First-principles data

| Crystal | Symmetry | Case | Functional | Remark | Result |
|---|---|---|---|---|---|
| elementary step RuF5(ads) → RuF4(ads) + F(ads) on CsCl-structured RuSi(110) terminated by both Ru and Si, at Ru precoverage of 16.5 nm⁻² | - | 0.97 nm² cell | rev-vdW-DF2 | this method missed its lab check on clean surfaces' barriers; the clean surface's value is doubtful | energy of the transition state less that on the clean surface, both relative to the gas -1.29 eV |
| ZnF2(110) with a single ZnF2 unit added | - | reaction Zn(Me2amd)* + F* + H(Me2amd)(g) → Zn(Me2amd)2* + HF(g) (Me2amd = N,N'-dimethylacetamidinate) at the added Zn atom (originally bonded to 5 F), 1.65 nm² cell | RPBE//r2SCAN+rVV10 | not checked against measurements | reaction energy of the ligand's uptake 0.47 eV |
| Tl-doped β-Ga2O3 (C2/m, 1.67% of Ga sites substituted, 6.3×10²⁰ cm⁻³) | - | periodic array of neutral dopants, site beside 6 O, at the undoped r2SCAN lattice, site symmetry m | r2SCAN | not checked against measurements; another form is close in energy, and other methods may prefer it | lattice strain along a if the cell were freed 0.288 %; lattice strain along b if the cell were freed 0.324 %; lattice strain normal to a and b if the cell were freed 0.155 %; linear lattice strain per dopant density 4.03 Å³; calculated change in the band gap from the dopants' lattice strain alone -0.060 eV |
| a-InGaZnO (In:Ga:Zn = 1:4:1) | - | O atom (bonded to 3 Ga; 3.33 Å from the defect) at interstitial H (charge -1; as a hydroxyl; nearest metals Zn at 2.4 Å, Ga at 2.4 Å, Ga at 2.4 Å, Ga at 2.5 Å and Ga at 2.7 Å) | LAK on r2SCAN geometries | such values missed their lab check; a learned potential made the glass; metals trap two of the electrons, and in HSE06 such forms are almost never as stable as charge +1; includes a lasting rearrangement of the glass | quadrupole coupling C_Q of ¹⁷O 4.89 MHz |
| polar Pca2₁ ZrO2 containing Zn on 3.12% of cation sites together with compensating O-site vacancies on 1.56% of O sites | - | clamped to the polar phase's (111) plane at 0% biaxial strain, in its own lowest orientation, one quasi-random Zr31ZnO63 cell | r2SCAN+rVV10 | not checked against measurements | energy relative to the polar Pca21 film 0.0 meV per formula unit |
| a-InGaZnO (In:Ga:Zn = 2:1:3) | - | O atom (bonded to 1 In and 2 Zn; 2.86 Å from the defect) at interstitial H (charge -1; as H on metal; nearest metals Zn at 1.7 Å, In at 1.8 Å, Zn at 2.7 Å, Zn at 2.8 Å and Zn at 3.0 Å) | LAK on r2SCAN geometries | such values missed their lab check; a learned potential made the glass; usually not the lowest form at this charge; includes a lasting rearrangement of the glass | quadrupole coupling C_Q of ¹⁷O 3.41 MHz |
| Se-substituted polar orthorhombic ZrO2 (Pca2_1) with Se on 1.56% of the anion sites | - | stress-free, Zr32O63Se cell, uniform polarization reversal with the polar and spacer layers swapping roles | r2SCAN | the same calculation in r2SCAN+rVV10 missed its lab check; real films switch at far lower fields | intrinsic coercive field from the path's steepest slope (forward) 9.1 MV/cm; intrinsic coercive field from the path's steepest slope (backward) 6.3 MV/cm |
| a-InGaO (In:Ga = 3:1) | - | O atom (bonded to 4 In; 2.86 Å from the defect) at interstitial H (charge +1; as a hydroxyl; nearest metals In at 2.5 Å, In at 2.7 Å, In at 2.9 Å, In at 3.2 Å and In at 3.3 Å) | HSE06 on r2SCAN geometries | such values missed their lab check; a learned potential made the glass | quadrupole coupling C_Q of ¹⁷O -2.02 MHz |
| gas-phase ligand exchange between MoO2I2 and Al(C2H5)3 to form MoO2(C2H5)I and Al(C2H5)2I | - | - | ωB97X-D3(BJ) | - | activation entropy at 298 K and 1 bar (from separated reactants, singlet path) -209.2 J/(mol K); zero-point contribution to the activation enthalpy (from separated reactants, singlet path) 6.0 kJ/mol |
| fourth transition state in the aqueous cleavage of the Si-Si bond of SiH(OH)2-SiH3 (a cluster model of silicon) by water (helped by NH3) | - | 3 further explicit waters, etchant at 1 mol/L, associative path; at this point: H transfer | B3LYP-D4/C-PCM | - | Si-Si distance (bond to the leaving group) 4.107 Å; magnitude of the imaginary frequency 1063 cm-1 |
| initially bare monoclinic WO3(001), after replacing 0.9 O per nm² by 2 Cl each | - | 1.08 nm² cell | r2SCAN+rVV10 | from a provisional projection | mean ICOHP of the intact back bonds to O before the modification (surface W bonded to 1 Cl of the added atoms) -6.62 eV; mean ICOHP of the intact back bonds to O after the modification (surface W bonded to 1 Cl of the added atoms) -6.85 eV |
| Ru(0001) + 1/4 ML O (hcp hollows, 2×2) | - | band of the symmetric Ru-O stretch of O bonded to In and three Ru (mixed with the O-In stretch of In bonded to two C and O; one mode per cell) at the reacting site after the step InMe3 → InMe2* + Me*, 1.0 nm² cell | rev-vdW-DF2 | not checked against measurements; the product may have lower forms | infrared intensity (per cell, field normal to the surface) 46 km/mol |
| m-HfO2 | - | indium–hydrogen defect pair (In(Hf)–H(i)), net spin 1 μB at charge +1 and 0 μB at charge 0 | DD-r2SCAN | the host also self-traps holes; such values missed their lab check | vertical photoionization energy (hole release from charge +1) 2.39 eV |
| gaseous TaClBr | - | name: bromochlorotantalum | G0W0@ωB97X-D3(BJ)//ωB97X-D3(BJ) | not checked against measurements; a ground state's spin is unsure | binding energy of occupied level 1 (counted from the highest, with levels of like energy grouped) 8.0 eV; binding energy of occupied level 2 (counted from the highest, with levels of like energy grouped) 9.0 eV; binding energy of occupied level 3 (counted from the highest, with levels of like energy grouped) 11.4 eV; binding energy of occupied level 4 (counted from the highest, with levels of like energy grouped) 11.9 eV; binding energy of occupied level 5 (counted from the highest, with levels of like energy grouped) 12.5 eV; binding energy of occupied level 6 (counted from the highest, with levels of like energy grouped) 14.0 eV |
| α-cristobalite SiO2(101) with 4.9 single silanols per nm² | - | band of the Si-O stretch of O bonded to Ru and Si (one mode per cell) at the reacting site after the step O-Ru(C5H5)(CO)2* + H2O → O-Ru(OH)(CO)2* + CpH (earlier: RuCpEt(CO)2 binds at O-H and loses Et as C2H6), 1.6 nm² cell | PBEsol | such values missed their lab check in r2SCAN+rVV10; the product may have lower forms | harmonic wavenumber 981 cm-1 |
| wurtzite AlN | P63mc | palladium-on-aluminum substitution (Pd(Al)), charge +2, spin 1/2, about Cs symmetry, nucleus: Al with 4 N at 1.86 to 1.95 Å, 3.21 Å from the atom with the most spin, mean of 2 alike | PBEsol on HSE06 geometries | the isotropic part lacks core polarization | isotropic ²⁷Al hyperfine coupling a 10.0 MHz; axial ²⁷Al hyperfine coupling b (A∥ = a + 2b) 1.38 MHz |